Calculated properties

With PBEsol on HSE06 geometries, we obtain for the Ga–Cu complex (Ga_Al–Cu_i) in sapphire (aluminum oxide) (charge 0, spin 1/2, about C3 symmetry, nucleus: Cu with 1 Ga at 2.10 Å, 6 O at 2.12 to 2.17 Å and 1 Al at 2.28 Å, part of the defect, 2.1 Å from the atom with the most spin) (remark: transition-metal guests' couplings missed their lab check; this charge is never the stable one; much of the isotropic part may be the PAW potential's error; the orbital term is left out, and may be large) an isotropic ⁶³Cu hyperfine coupling a of 928 MHz. With r2SCAN on HSE06 geometries, we obtain for Zr on Si's site next to interstitial Cu in alpha-quartz SiO2 (P3221) (charge +2, spin 1/2, about C1 symmetry, nucleus: Cu with 4 O at 1.88 to 2.28 Å, part of the defect and with the most spin) (remark: transition-metal guests' couplings missed their lab check; much of the isotropic part may be the PAW potential's error; the orbital term is left out, and may be large) an isotropic ⁶³Cu hyperfine coupling a of 25.3 MHz.